TaTe2 [Pa-3] | OFR2 (remark: doubtful: it includes the strain energy of another functional's geometry) | E − E_1T 376.7 meV atom⁻¹
MnIr2 [C2/m] | r²SCAN (remark: not the ground state; doubtful) | Debye temperature from elastic constants 447.5 K